First-principles data

formula  space group  system  functional  mean NN distance [angstrom]  slab thickness between the outermost nuclei [angstrom]  minimum atomic pair distance r_min [angstrom]
CsBSe3  P21/c  (001) surface, 8.9 Å film  PBEsol  2.325  10.15  1.891